Calculated properties

| compound | space group | functional | magnetic moment per atom [μB per atom] |
|---|---|---|---|
| GaIn2O4 | Fd-3m | r²SCAN | 0.0 |
| BeCsSiH5 | C2/m | r²SCAN | 0.0 |